- barium terbium oxide BaTb2O4 (Pnma), at 600 kelvin: r2SCAN cubic anharmonic force as a percentage of the harmonic force at classical thermal displacements 22, four-phonon share of heat-carrying phonon scattering in per cent 10, percentage contribution of tunneling to thermal conductivity 19
- Ag2CdSiTe3S (Cm), at 300 kelvin: r2SCAN+rVV10 cubic anharmonic force as a percentage of the harmonic force at classical thermal displacements 23, four-phonon share of heat-carrying phonon scattering in per cent 27, percentage contribution of tunneling to thermal conductivity 18
- cesium praseodymium sulfate (Pnna), at 300 kelvin: r2SCAN cubic anharmonic force as a percentage of the harmonic force at classical thermal displacements 14, four-phonon share of heat-carrying phonon scattering in per cent 15, percentage contribution of tunneling to thermal conductivity 27
- zirconium ruthenium antimonide Zr2Ru3Sb2 (R3m), at 600 kelvin: r2SCAN cubic anharmonic force as a percentage of the harmonic force at classical thermal displacements 18, four-phonon share of heat-carrying phonon scattering in per cent 10, percentage contribution of tunneling to thermal conductivity 3
- ZnInPS (R3m), at 300 K: r2SCAN cubic anharmonic force as a percentage of the harmonic force at classical thermal displacements 19, four-phonon share of heat-carrying phonon scattering in per cent 15, percentage contribution of tunneling to thermal conductivity 1
- calcium lanthanum ruthenium oxide Ca2LaRuO6 (P-1), at 600 kelvin: r2SCAN cubic anharmonic force as a percentage of the harmonic force at classical thermal displacements 22, four-phonon share of heat-carrying phonon scattering in per cent 19, percentage contribution of tunneling to thermal conductivity 41
- calcium ferrite (CaFe2O4), at 600 kelvin: r2SCAN+U cubic anharmonic force as a percentage of the harmonic force at classical thermal displacements 21, four-phonon share of heat-carrying phonon scattering in per cent 9, percentage contribution of tunneling to thermal conductivity 24
- barium niobium oxide Ba2Nb2O7 (C2/m), at 300 kelvin: r2SCAN cubic anharmonic force as a percentage of the harmonic force at classical thermal displacements 16, four-phonon share of heat-carrying phonon scattering in per cent 26, percentage contribution of tunneling to thermal conductivity 15
- potassium titanium arsenide K8TiAs4 (Fd-3m), at 300 kelvin: r2SCAN+rVV10 cubic anharmonic force as a percentage of the harmonic force at classical thermal displacements 23, four-phonon share of heat-carrying phonon scattering in per cent 9, percentage contribution of tunneling to thermal conductivity 22
- SrInAsO (P6_3mc), at 600 kelvin: r2SCAN cubic anharmonic force as a percentage of the harmonic force at classical thermal displacements 29, four-phonon share of heat-carrying phonon scattering in per cent 18, percentage contribution of tunneling to thermal conductivity 4
- Ge3P4 (P-43m), at 600 K: r2SCAN cubic anharmonic force as a percentage of the harmonic force at classical thermal displacements 23, four-phonon share of heat-carrying phonon scattering in per cent 15, percentage contribution of tunneling to thermal conductivity 1
- Ca2P2S6 (P2_1/c), at 600 kelvin: r2SCAN cubic anharmonic force as a percentage of the harmonic force at classical thermal displacements 23, four-phonon share of heat-carrying phonon scattering in per cent 22, percentage contribution of tunneling to thermal conductivity 36
- potassium zirconate (Pnma), at 300 kelvin: r2SCAN cubic anharmonic force as a percentage of the harmonic force at classical thermal displacements 16, four-phonon share of heat-carrying phonon scattering in per cent 14, percentage contribution of tunneling to thermal conductivity 20
- orthorhombic germanium(IV) sulfide (Fdd2), at 300 kelvin: r2SCAN+rVV10 cubic anharmonic force as a percentage of the harmonic force at classical thermal displacements 16, four-phonon share of heat-carrying phonon scattering in per cent 34, percentage contribution of tunneling to thermal conductivity 19
- yttrium manganese oxide YMn2O5 (Pbam), at 300 kelvin: r2SCAN+U cubic anharmonic force as a percentage of the harmonic force at classical thermal displacements 13, four-phonon share of heat-carrying phonon scattering in per cent 3, percentage contribution of tunneling to thermal conductivity 4
- beryllium gallium aluminum selenide BeGaAlSe4 (I-4), at 600 kelvin: r2SCAN cubic anharmonic force as a percentage of the harmonic force at classical thermal displacements 22, four-phonon share of heat-carrying phonon scattering in per cent 10, percentage contribution of tunneling to thermal conductivity 1
- monoclinic yttria (C2/m), at 300 kelvin: r2SCAN cubic anharmonic force as a percentage of the harmonic force at classical thermal displacements 14, four-phonon share of heat-carrying phonon scattering in per cent 11, percentage contribution of tunneling to thermal conductivity 13
- ZnCrN2 (Pna21), at 600 K: r2SCAN cubic anharmonic force as a percentage of the harmonic force at classical thermal displacements 25, four-phonon share of heat-carrying phonon scattering in per cent 12, percentage contribution of tunneling to thermal conductivity 3
- spinel cadmium chromium sulfide, at 600 kelvin: r2SCAN cubic anharmonic force as a percentage of the harmonic force at classical thermal displacements 23, four-phonon share of heat-carrying phonon scattering in per cent 10, percentage contribution of tunneling to thermal conductivity 6
- kagome Fe3Sn2 (R-3m), at 600 kelvin: r2SCAN cubic anharmonic force as a percentage of the harmonic force at classical thermal displacements 26, four-phonon share of heat-carrying phonon scattering in per cent 13, percentage contribution of tunneling to thermal conductivity 31
- calcium lanthanum sulfide (I-42d), at 600 kelvin: r2SCAN cubic anharmonic force as a percentage of the harmonic force at classical thermal displacements 22, four-phonon share of heat-carrying phonon scattering in per cent 15, percentage contribution of tunneling to thermal conductivity 32
- calcium arsenide Ca5As4 (Cmce), at 300 kelvin: r2SCAN+rVV10 cubic anharmonic force as a percentage of the harmonic force at classical thermal displacements 19, four-phonon share of heat-carrying phonon scattering in per cent 5, percentage contribution of tunneling to thermal conductivity 15
- barium samarium nickel oxide BaSm2NiO5 (Immm), at 300 kelvin: r2SCAN+U cubic anharmonic force as a percentage of the harmonic force at classical thermal displacements 15, four-phonon share of heat-carrying phonon scattering in per cent 17, percentage contribution of tunneling to thermal conductivity 15
- CmCl3 (P63/m), at 600 K: r2SCAN cubic anharmonic force as a percentage of the harmonic force at classical thermal displacements 23, four-phonon share of heat-carrying phonon scattering in per cent 11, percentage contribution of tunneling to thermal conductivity 22
- LiLuF4 (I41/a), at 300 K: r2SCAN cubic anharmonic force as a percentage of the harmonic force at classical thermal displacements 19, four-phonon share of heat-carrying phonon scattering in per cent 6, percentage contribution of tunneling to thermal conductivity 8
- Ho(SeO3)F (P2_1/c), at 300 kelvin: r2SCAN cubic anharmonic force as a percentage of the harmonic force at classical thermal displacements 15, four-phonon share of heat-carrying phonon scattering in per cent 6, percentage contribution of tunneling to thermal conductivity 10
- magnesium aluminum sulfide Mg2Al2S5 (P-3m1), at 600 kelvin: r2SCAN+rVV10 cubic anharmonic force as a percentage of the harmonic force at classical thermal displacements 25, four-phonon share of heat-carrying phonon scattering in per cent 12, percentage contribution of tunneling to thermal conductivity 5
- MgZnO2 (I-42d), at 600 K: r2SCAN cubic anharmonic force as a percentage of the harmonic force at classical thermal displacements 29, four-phonon share of heat-carrying phonon scattering in per cent 12, percentage contribution of tunneling to thermal conductivity 3
- perovskite praseodymium chromite, at 600 kelvin: r2SCAN+U cubic anharmonic force as a percentage of the harmonic force at classical thermal displacements 19, four-phonon share of heat-carrying phonon scattering in per cent 9, percentage contribution of tunneling to thermal conductivity 14
- CdI2-type silicon disulfide (P-3m1), at 600 kelvin: r2SCAN+rVV10 cubic anharmonic force as a percentage of the harmonic force at classical thermal displacements 19, four-phonon share of heat-carrying phonon scattering in per cent 7, percentage contribution of tunneling to thermal conductivity 2
- niobium sulfide NbS4 (C2/c), at 300 kelvin: r2SCAN+rVV10 cubic anharmonic force as a percentage of the harmonic force at classical thermal displacements 16, four-phonon share of heat-carrying phonon scattering in per cent 12, percentage contribution of tunneling to thermal conductivity 3
- minrecordite (CaZn(CO3)2), at 600 kelvin: r2SCAN cubic anharmonic force as a percentage of the harmonic force at classical thermal displacements 19, four-phonon share of heat-carrying phonon scattering in per cent 22, percentage contribution of tunneling to thermal conductivity 27